First-principles data

Formula	Symmetry	System	Theory	Remark	Result
HfZrMoNi	P4mm	-	MS-B86bl	-	volume 17.1 Å³/atom
InGa5PBi5	P3m1, trigonal	-	PBEsol	-	density of states within about 0.4 eV of the Fermi level 0.172 states/eV per atom; shear modulus (Hill average) 19.79 GPa; Young's modulus (Hill average) 51.57 GPa; elastic constant C11 69.26 GPa; elastic constant C12 33.95 GPa; elastic constant C13 23.75 GPa
HgAg2GeS4	I-42m, tetragonal	-	LDA	-	lowest optical phonon at the zone centre (negative if imaginary) 24.69 cm⁻¹
RhAgCaH6	F-43m, cubic	under uniaxial strain of -1.5% in the [001] direction	PBEsol	without LO-TO splitting	highest zone-center phonon 1906 cm-1
Rh6CuNiAl4	I4/mmm	-	AM05	-	magnetic moment 0.14 μB/atom
AgScF4	P4/mmm, tetragonal	-	MS-PBEl	-	formation energy -2.78 eV/atom
YSc4GaN6	P-3m1	-	PET-OMAD-S (machine-learned potential)	-	bulk modulus 195 GPa
ZnAsP	I2_12_12_1, orthorhombic	-	PBEsol	-	volume 19.3 Å³/atom